O vacancy near the interface of orthorhombic Hf0.5Zr0.5O2(100) on amorphous SiO2, 5.7 Å into the orthorhombic Hf0.5Zr0.5O2 from interface 2, at a site bonded to 2 Hf + 1 Zr by DFT-r2SCAN (remark: one site in one model; shallow levels aren't counted; the defect moves or rebonds away from this site) => stable charge with the Fermi level at the VBM of orthorhombic Hf0.5Zr0.5O2 2 e, stable charge with the Fermi level at the CBM of orthorhombic Hf0.5Zr0.5O2 -2 e